DFT results

1. Rb₃Sr₂CaCl₉ [P3̄m1, trigonal]: r2SCAN+rVV10 shifted to the HSE06 gap E_onset (direct absorption, α = 1/μm) 6.37 eV, computed absorption onset energy minus bandgap 0.26 eV, E_onset (direct absorption, α = 10/μm) 7.39 eV, 589 nm absorption coefficient due to k-conserving transitions 0.00 per μm, ideal solar cell efficiency for a 0.5 μm thick absorber with direct absorption only 0.0 %
2. Ti₃CuAl₂N [Fd3̄m, cubic]: r²SCAN interband ε_2 at 0.5 eV 54, interband ε_2 at 0.75 eV 44, interband ε_2 at 1 eV 41, interband ε_2 at 1.25 eV 25, interband ε_2 at 1.5 eV 22, interband ε_2 at 2 eV 22
3. Sc₂NiAg [Fm3̄m, cubic]: r²SCAN CIELAB lightness L* 71, color coordinate a* -6, b* 4, CIELAB chroma 7
4. Rb₂WCl₆ [C2/m, monoclinic]: r2SCAN+U+rVV10 elastic tensor component C46 3.8 GPa
5. C₁₂H₁₃NO₄S [P1̄, triclinic]: HSE computed electronic band gap 4.27 eV
6. MnTi₃(PO₄)₆ [R3, rhombohedral]: r2SCAN+U saturation magnetic polarisation J_s 0.13 T, spin polarization of the density of states at the Fermi level -97 %
7. NbPd₆Sb [P4/mmm, tetragonal]: r²SCAN mean Nb Bader volume 12.6 Å^3, mean Pd Bader volume 15.9 Å^3, mean Sb Bader volume 18.3 Å^3
8. NiPd₅Ga₂ [Pbam, orthorhombic]: r²SCAN Ni atomic magnetic moment μ(Ni) 1.01 μ_B